Computed values

At the RPBE//rev-vdW-DF2 level, CO2 on O-precovered Mo(110) (10.7 O/nm²) (lateral cell area: 1.12 nm²) (remark: the same calculation in rev-vdW-DF2 missed its lab check on clean surfaces; the layer has a lower arrangement that the search missed) shows an adsorbate binding energy (negative = attractive) of 0.47 eV and a ΔE_ads relative to the clean surface (positive = weaker adsorption) of 1.05 eV.

According to CCSD(T)-corrected RPA+rSE//r2SCAN+rVV10, aniline adsorbed on α-cristobalite SiO2(101) with 4.9 Si-CH3 per nm² (undissociated, 0.61 molecules/nm²) (remark: not checked against measurements) has an electronic adsorption energy ΔE_ads, exothermic negative of -0.47 eV.

According to ωB97M-V//r2SCAN+rVV10, adsorbed Si2H6 on β-Si3N4(0001) with surface densities of 6.0 nm⁻² NH2 and 6.0 nm⁻² NH (undissociated, 0.67 molecules/nm²) (remark: not checked against measurements) has an electronic adsorption energy ΔE_ads, exothermic negative of -0.42 eV.

At the ωB97M-V//r2SCAN+rVV10 level, BuNH2 adsorbed on amorphous Al2O3 with 7.2 OH per nm² (undissociated, 0.90 molecules/nm²) (remark: not checked against measurements; one small patch, and a learned potential made the glass; the surface is metastable, as it has a lower form) shows an electronic adsorption energy ΔE_ads, exothermic negative of -1.74 eV.

At the RPA@PBEsol//r2SCAN+rVV10 level, GaMe3 adsorbed on bare W(110) (undissociated, 0.88 molecules/nm²) (remark: not checked against measurements; at best metastable, as a reacted form is lower in r2SCAN+rVV10) shows an electronic adsorption energy ΔE_ads, exothermic negative of -1.49 eV.

At the HSE06-D3//r2SCAN+rVV10 level, Ru(EtCp)2 adsorbed on bare monoclinic HfO2(-111) (undissociated, 0.76 molecules/nm²) (remark: not checked against measurements) shows an electronic adsorption energy ΔE_ads, exothermic negative of -1.42 eV.

According to vdW-DF2, the H2S/RuAl(110) adsorption system with a bare substrate (undissociated, 1.00 molecules/nm²) (remark: the same calculation in r2SCAN+rVV10 missed its lab check; at best metastable, as a reacted form is lower in r2SCAN+rVV10) has an electronic adsorption energy ΔE_ads, exothermic negative of -0.39 eV.

According to r2SCAN+rVV10//rev-vdW-DF2, IrF6 on F-precovered Ir(111) (5.8 F/nm²) (lateral cell area: 1.03 nm²) (remark: the same calculation in rev-vdW-DF2 missed its lab check on clean surfaces) has an adsorbate binding energy (negative = attractive) of -2.86 eV and a ΔE_ads relative to the clean surface (positive = weaker adsorption) of 0.05 eV.

According to RPBE-D3//r2SCAN+rVV10, NEt3 adsorbed on bare monoclinic WO3(001) (undissociated, 0.92 molecules/nm²) has an electronic adsorption energy ΔE_ads, exothermic negative of -0.89 eV.

At the rev-vdW-DF2 level, acetone adsorbed on bare Rh(111) (undissociated, 1.01 molecules/nm²) (remark: the same calculation in r2SCAN+rVV10 missed its lab check) shows an electronic adsorption energy ΔE_ads, exothermic negative of -0.92 eV.

According to RPA@PBEsol//r2SCAN+rVV10, HfCl4 on the fully Si–H terminated Si(111) surface (undissociated, 0.87 molecules/nm²) (remark: not checked against measurements) has an electronic adsorption energy ΔE_ads, exothermic negative of -0.30 eV.

According to RPBE//rev-vdW-DF2, Ru(C2H5)Cp(CO)2 adsorbed on Ru(10-11) (remark: the same calculation in rev-vdW-DF2 missed its lab check; some starts fell apart, so it may be short-lived) has an adsorbate binding energy (negative = attractive) of -0.69 eV and a formation energy (reference phases: Ru(s), CH4(g), H2O(g), H2(g)) of 11.42 eV.